{"compound": "tetragonal (P42/nmc) Hf0.5Zr0.5O2 with Gd on 6.25% of the cation sites and compensating vacancies on 1.56% of the O sites", "system": "clamped to the polar phase's (111) plane at -1% biaxial strain, in its own lowest orientation, one quasi-random Hf15Zr15Gd2O63 cell", "method": "PBEsol", "remark": "the same calculation in r2SCAN+rVV10 missed its lab check", "energy relative to the polar Pca21 film [meV per formula unit]": 9.7}
{"compound": "antipolar o-HfO2 (Pbca) with 6.25% Mn cation substitution compensated by 3.12% vacancies on the O sublattice", "system": "fully relaxed Hf30Mn2O62 supercell, one special quasi-random structure", "method": "HSE06 on r²SCAN+rVV10 geometries", "remark": "not checked against measurements", "energy relative to the polar Pca21 phase [meV per formula unit]": -12.3}
{"compound": "the gas-phase reaction TiCl4 + H2O → TiCl3(OH) + HCl", "method": "ωB97M(2)//PBE0-D3(BJ)", "remark": "not checked against measurements; the barrier from the reactants' complex may be much higher", "activation enthalpy at 298 K (one step, from separated reactants) [kJ/mol]": 46.2}
{"compound": "low-density a-InGaZnO4 model with ρ = 4.75 g·cm⁻³", "system": "In atom (neighbours O at 2.00, 2.06, 2.09 and 2.13 Å; nearest metal In at 3.26 Å; 2.4 Å from the defect) at an O vacancy (charge +2; the missing O was bonded to 3 In and 1 Ga; nearest metals In at 2.4 Å, In at 2.6 Å, Ga at 2.7 Å, In at 3.0 Å and Zn at 3.6 Å)", "method": "HSE06 ΔSCF on r²SCAN geometries", "remark": "not checked against measurements; a learned potential made the glass; the structure isn't a minimum in HSE06; includes a lasting rearrangement of the glass; without the cell's charged background, about 0.2 eV higher per unit of positive charge", "core-level In 3d binding-energy shift (relative to its element's mean in the defect-free film) [eV]": 0.64}
{"compound": "CuO(acac)* → CuO* + acac* on Cu(111)", "system": "acac: acetylacetonate", "method": "optB88-vdW//rev-vdW-DF2", "remark": "the same calculation in rev-vdW-DF2 missed its lab check; an earlier saddle may be higher", "activation barrier from the adsorbed reactant [eV]": 0.87}
{"compound": "interstitial H in amorphous In-Ga-Zn oxide (In:Ga:Zn = 2:3:1)", "system": "174-atom sample no. 1, Fermi level at the conduction band minimum, against ½H2", "method": "r2SCAN", "remark": "a learned potential made the glass; not checked against measurements; includes a lasting rearrangement of the glass", "formation energy at the most stable site (charge -1, as a hydroxyl beside two trapped electrons) [eV]": 0.69}
{"compound": "amorphous InGaZnO_x (In/Ga/Zn molar ratio 2/2/1)", "system": "In atom (bonded to 5 O and 1 H; to 6 O without the defect; 1.93 Å from the defect) at interstitial H (charge -1; as H on metal; nearest metals Zn at 1.9 Å, In at 1.9 Å, In at 2.1 Å, In at 3.2 Å and In at 3.3 Å)", "method": "r2SCAN", "remark": "not checked against measurements; a learned potential made the glass; usually not the lowest form at this charge; without the cell's charged background, about 0.2 eV higher per unit of positive charge; with the core hole its sign may differ", "initial-state In 1s binding-energy shift (relative to its element's mean in the defect-free film) [eV]": -0.30, "initial-state In 1s binding-energy shift (relative to the same atom without the defect) [eV]": -0.15}
{"compound": "BN", "space_group": "F-43m", "system": "W(i)", "method": "DD-RSH-CAM", "remark": "a lower state may be missing; this method missed its lab check", "highest stable charge [e]": 3, "lowest stable charge [e]": -2}